Sc$_2$N (P6$_3$mc) | DFT-LDA | volume 15.2 Å³/atom